Ca2Mg3Ag2 in C2/m by r²SCAN => spectral extent of optical hyperbolicity 0.00 eV, average interband ε₂ between 800 and 2500 nm 41
Ca2Pd4Si3Zn in P-4m2 by r²SCAN => spectral extent of optical hyperbolicity 0.00 eV, average interband ε₂ between 800 and 2500 nm 37
AgAu2La3 in P4/mmm by r²SCAN => spectral extent of optical hyperbolicity 0.00 eV, average interband ε₂ between 800 and 2500 nm 23
SrCa3Pd in Pmn21 by r2SCAN+rVV10 => spectral extent of optical hyperbolicity 0.00 eV, average interband ε₂ between 800 and 2500 nm 36
Br3HgI in C2/m by r2SCAN+rVV10 => spectral extent of optical hyperbolicity 1.43 eV, average interband ε₂ between 800 and 2500 nm 0.36
Ca2InIr5Si2 in P4/mbm by r²SCAN => spectral extent of optical hyperbolicity 0.00 eV, average interband ε₂ between 800 and 2500 nm 38
AgAu4Pd5 in P4/mmm by r²SCAN => spectral extent of optical hyperbolicity 0.00 eV, average interband ε₂ between 800 and 2500 nm 23
GaGe5NiY2 in Amm2 by r²SCAN => spectral extent of optical hyperbolicity 0.00 eV, average interband ε₂ between 800 and 2500 nm 39
Au6Ga2Ge in C2/m by r²SCAN => spectral extent of optical hyperbolicity 0.00 eV, average interband ε₂ between 800 and 2500 nm 57
Al7La3Rh4 in C2/m by r²SCAN => spectral extent of optical hyperbolicity 0.00 eV, average interband ε₂ between 800 and 2500 nm 45
IrNb5 in Cmmm by r²SCAN => spectral extent of optical hyperbolicity 0.00 eV, average interband ε₂ between 800 and 2500 nm 61
GaLaPdPt in P-6m2 by r²SCAN => spectral extent of optical hyperbolicity 0.00 eV, average interband ε₂ between 800 and 2500 nm 36
Sr2Au4In3 in Cmce by r²SCAN => spectral extent of optical hyperbolicity 0.00 eV, average interband ε₂ between 800 and 2500 nm 62
B4Rh5Sc2 in Fmmm by r²SCAN => spectral extent of optical hyperbolicity 0.00 eV, average interband ε₂ between 800 and 2500 nm 31
O2S2Sc3 in C2/m by r²SCAN => spectral extent of optical hyperbolicity 0.47 eV, average interband ε₂ between 800 and 2500 nm 5.7
Ag11La3 in Immm by r²SCAN => spectral extent of optical hyperbolicity 0.00 eV, average interband ε₂ between 800 and 2500 nm 43